Simulation summary

[HSE06 on r²SCAN geometries] a-InGaZnO4, Ga atom (bonded to 4 O; 3.90 Å from the defect) at interstitial H (charge -1; as H on metal; nearest metals Ga at 1.6 Å, Zn at 2.0 Å, Ga at 2.8 Å, In at 3.0 Å and Ga at 3.3 Å) (remark: such values missed their lab check; a learned potential made the glass; usually not the lowest form at this charge; includes a lasting rearrangement of the glass): ⁷¹Ga QCC (C_Q) = -11.5 MHz